ordered CuAl0.5Ga0.5S2 in I-4, tetragonal was studied in PBE+D3 (remark: doubtful: it includes the strain energy of another functional's geometry), where its enthalpy of mixing ΔH_mix from the I-42d end members CuGaS2 and CuAlS2 equals -8.939 meV/atom.